In8Tl3AuCs8 in R-3c
functional: r2SCAN
compression modulus: 11 GPa

ilmenite-type sodium niobate
functional: r2SCAN
compression modulus: 87 GPa
lab value: NaNbO3 (Pbcm): bulk modulus 157.5 GPa (298 K)